First-principles data

Bi3SbTe6 [R-3m] (R-3m order with 0% unlike pairs) was studied in r2SCAN+rVV10, where its E<sub>f</sub> equals -0.2 eV atom⁻¹.

Within PET-MAD-S 1.6 (machine-learned potential), Pb<sub>4</sub>Mg<sub>3</sub>S<sub>7</sub> [No. 166] is found to have a single-crystal elastic constant C44 of 45.93 GPa, a Hill-averaged Poisson ratio of 0.267, a longitudinal acoustic velocity (polycrystalline average) of 4.334 km/s, a S-wave velocity of the polycrystalline material of 2.444 km/s and a Debye temperature from elastic constants of 286.1 K.

Within SevenNet-0 (machine-learned potential), Ba2RuZnN [P4/mmm] is found to have a single-crystal elastic constant C44 of 10.41 GPa, a Hill-averaged Poisson ratio of 0.331, a longitudinal acoustic velocity (polycrystalline average) of 3.555 km/s, a S-wave velocity of the polycrystalline material of 1.787 km/s and a Debye temperature from elastic constants of 197.0 K.

Within HSE06, InFe<sub>5</sub> [No. 65] is found to have a magnetic moment per atom of 2.4 Bohr magnetons per atom.

Within HSE06, Bi<sub>3</sub>Ba<sub>6</sub>N<sub>2</sub> [No. 139] (+1% uniaxial strain along [110]) (remark: doubtful: it relaxed to a cell whose proportions differ from the given one's by over 8%) is found to have a cell volume per atom of 38 A^3/atom.

Within r2SCAN+rVV10, GeSnSSe [No. 25] is found to have an E<sub>f</sub> of -0.3 eV atom⁻¹.

Within PBEsol, BiIn<sub>2</sub>LuTe<sub>4</sub> [No. 10] (on the lattice of LaIn2BiTe4) is found to have a Hill-averaged Poisson ratio of 0.233, a longitudinal acoustic velocity (polycrystalline average) of 2.746 km/s, a S-wave velocity of the polycrystalline material of 1.620 km/s and a Debye temperature from elastic constants of 165.6 K.

Within GFN1-xTB (tight binding), Al<sub>2</sub>Ga<sub>4</sub>InAs<sub>7</sub> [No. 160] is found to have a cell volume per atom of 23 A^3/atom.

Within PBEsol, SnY<sub>4</sub>AsS<sub>2</sub> [No. 10] is found to have a calculated bandgap of 0.0 eV.

K2HfRuO6 [Fm-3m] was studied in r2SCAN, where its E<sub>f</sub> equals -2.2 eV atom⁻¹.

Ti2SnZrS8 [P3m1] was studied in rev-vdW-DF2, where its cell volume per atom equals 21 A^3/atom.

HgAuCsSe<sub>2</sub> [No. 67] (on the lattice of CsAuHgS2) was studied in HSE06, where its calculated bandgap equals 2.1 eV.

Sn<sub>2</sub>InAg<sub>9</sub> [No. 187] (+3% biaxial strain in the (0001) plane) was studied in PET-OMat-S (machine-learned potential), where its ΔE vs. the undeformed cell equals 8.257 meV per atom and its mean in-plane stress (negative in compression) equals 1.699 GPa.

AlCo<sub>3</sub>Ti<sub>2</sub> [No. 123] was studied in MACE-MPA-0 (machine-learned potential), where its B<sub>0</sub> equals 169 GPa.

Within LDA, Mn<sub>2</sub>SiSe<sub>4</sub> [No. 121] (remark: doubtful) is found to have a m<sub>h</sub>* (harmonic average over directions) of 1.776 mₑ.

Zn<sub>4</sub>Rh<sub>8</sub>CdMgGe<sub>2</sub> [No. 139] was studied in r2SCAN, where its D(E) averaged from about 0.4 eV below to about 0.4 eV above E<sub>F</sub> equals 0.319 states/eV per atom, its Voigt–Reuss–Hill shear modulus equals 84.33 GPa, its VRH Young's modulus equals 219.7 GPa, its single-crystal elastic constant C11 equals 283.5 GPa, its single-crystal elastic constant C12 equals 144.7 GPa and its single-crystal elastic constant C13 equals 139.4 GPa.